Calculated properties

Within r²SCAN ΔSCF, a hydroxyl's O at interstitial H (charge -1; with two electrons trapped on metals) in amorphous 1:3:6 indium-gallium-zinc oxide (remark: a learned potential made the glass; some sites may ionize in a larger cell; some sites include a lasting rearrangement of the glass; most sites are probably less stable than at charge +1) is found to have a scatter (1σ) of the core-level O 1s binding-energy shift (over 32 sites) of 0.57 eV.
The O atom (of those within 4 Å) whose 1s level changes most at an O vacancy (charge +2) in gallium zinc oxide (amorphous, 2 Ga per 1 Zn) was studied in HSE06 ΔSCF on r²SCAN geometries (remark: not checked against measurements; a learned potential made the glass; some sites include a lasting rearrangement of the glass), where its scatter (1σ) of the core-level O 1s binding-energy shift (over 34 sites) equals 0.52 eV.
A hydroxyl's O at interstitial H (charge +1) in indium zinc oxide (amorphous, 1 In per 5 Zn) was studied in r²SCAN ΔSCF (remark: a learned potential made the glass; some sites include a lasting rearrangement of the glass), where its scatter (1σ) of the core-level O 1s binding-energy shift (over 27 sites) equals 0.38 eV.
A hydroxyl's O at interstitial H (charge -1; with two electrons trapped on metals) in amorphous 3:2:1 indium-gallium-zinc oxide was studied in r²SCAN ΔSCF (remark: a learned potential made the glass; most sites may ionize in a larger cell; some sites aren't minima in HSE06; some sites include a lasting rearrangement of the glass; most sites are probably less stable than at charge +1), where its scatter (1σ) of the core-level O 1s binding-energy shift (over 32 sites) equals 0.50 eV.
A hydroxyl's O at an O vacancy holding two H (charge +2) in amorphous 1:2:1 indium-gallium-zinc oxide was studied in HSE06 ΔSCF on r²SCAN geometries (remark: a learned potential made the glass; some sites include a lasting rearrangement of the glass), where its scatter (1σ) of the core-level O 1s binding-energy shift (over 8 sites) equals 0.43 eV.